Computed values

formula & symmetry & theory & volume [Å³ per atom] \\
\hline
ordered Cd$_{0.25}$Mg$_{0.75}$S$_{0.75}$Te$_{0.25}$ & P3m1 & PBEsol & 25.5 \\